DFT results

Q: What does r²SCAN give for an O atom (bonded to 1 In, 1 Ga and 1 Zn; 3.90 Å from the defect) at interstitial H (charge -1; as a hydroxyl; nearest metals In at 2.5 Å, In at 2.7 Å, Zn at 2.8 Å, In at 2.8 Å and In at 3.1 Å) in InGaZnO<sub>4</sub> in a low-density amorphous state at 5.24 g/cm³ (remark: such values missed their lab check; a learned potential made the glass; metals trap two of the electrons, and in HSE06 such forms are almost never as stable as charge +1; includes a lasting rearrangement of the glass; the sign means little, as η is near 1)?
A: The oxygen-17 quadrupolar coupling C_Q is 5.30 MHz and the asymmetry parameter η of the electric field gradient tensor is 0.90.